- V4C3 (Cmmm), (110) surface, ending in half a plane of C over 2 V: r2SCAN outward relaxation of surface C atoms relative to the slab center -0.12 Å
- Ca6Ga2O (10-1) (P21/c, no. 14), outermost layer Ca, subsurface Ca and Ca: r2SCAN outward relaxation of surface Ca atoms relative to the slab center -0.03 Å
- EuRu2Ge2 (001) (I4/mmm, no. 139), outermost layer a half layer of Eu, subsurface Ge: r2SCAN outward relaxation of surface Eu atoms relative to the slab center -0.38 Å
- In3BiTe (001) (P21/m, no. 11), outermost layer In, subsurface Te: r²SCAN+rVV10 outward relaxation of surface In atoms relative to the slab center -0.39 Å
- SrCa5O6 (111) (C2/m, no. 12), outermost layer Ca2O2, subsurface SrCaO2: r2SCAN outward relaxation of surface O atoms relative to the slab center -0.10 Å, outward relaxation of surface Ca atoms relative to the slab center -0.13 Å
- CsCl-type IrGa (111), outermost layer a half layer of Ir, subsurface Ga: r2SCAN outward relaxation of surface Ir atoms relative to the slab center -0.39 Å
- TmSb (Fm-3m), (110) surface, ending in TmSb over TmSb: r²SCAN+rVV10 outward relaxation of surface Tm atoms relative to the slab center -0.22 Å, outward relaxation of surface Sb atoms relative to the slab center 0.18 Å
- Li3DySb2 (10-10) (P-3m1, no. 164), outermost layer Li (out of LiSb), subsurface Sb (out of LiSb) and LiDy: r2SCAN outward relaxation of surface Li atoms relative to the slab center 0.09 Å
- SrSnF4 (001) (P4/nmm, no. 129), outermost layer Sn, subsurface 2 F: r²SCAN+rVV10 outward relaxation of surface Sn atoms relative to the slab center 0.01 Å
- MgZr3PdPt2Al2 (010) (Amm2, no. 38), outermost layer a half layer of MgZrPd, subsurface Al: r2SCAN outward relaxation of surface Mg atoms relative to the slab center -0.01 Å, outward relaxation of surface Pd atoms relative to the slab center -0.26 Å, outward relaxation of surface Zr atoms relative to the slab center -0.34 Å
- Sr2MgN2 (101) (Ibam, no. 72), outermost layer Sr, subsurface N: r2SCAN outward relaxation of surface Sr atoms relative to the slab center -0.16 Å
- Bi2Se2S (0001) (R-3m, no. 166), outermost layer Se, subsurface Bi: r²SCAN+rVV10 outward relaxation of surface Se atoms relative to the slab center -0.01 Å
- Cu4Mo5O17 (1-10) (P-1, no. 2), outermost layer O, subsurface Cu, O and 2 O: r2SCAN outward relaxation of surface O atoms relative to the slab center 0.29 Å
- LaZnSbS (R-3m), (10-11) surface, ending in Zn over Sb and S: r²SCAN+rVV10 outward relaxation of surface Zn atoms relative to the slab center -2.23 Å
- PtGe2Te2Se2 (001) (C2/m, no. 12), outermost layer Se, subsurface GeTe: r²SCAN+rVV10 outward relaxation of surface Se atoms relative to the slab center 0.02 Å
- Cu4TiTe4 (001) (I-42m, no. 121), outermost layer Cu, subsurface 2 Te: r2SCAN outward relaxation of surface Cu atoms relative to the slab center -0.28 Å